Formula	System	Functional	Remark	log10 of the uptake rate ratio of Ru(0001) to SiOCH at 250 °C	log10 of the uptake rate ratio of Ru(0001) to SiOCH at 350 °C
Ru(0001) (bare) versus SiOCH, represented by methylated amorphous SiO$_2$ with 2.8 Si–CH$_3$ and 1.4 OH per nm²	initial uptake of bis(ethylcyclopentadienyl)ruthenium after the inhibitor butanal (100 Pa; a full layer wherever it stays), P$_{prec}$ = 10 Pa	transition-state theory on r2SCAN+rVV10 (no better than guessing on published processes)	this method missed its lab check on sticking probabilities; first steps on ideal surfaces, not a film's selectivity; one patch of a glass that a learned potential made; the slab may have a lower form; this approach missed its lab check on selectivity; uptake on Ru(0001) is rough; uptake on SiOCH may be too high	7.5	5.4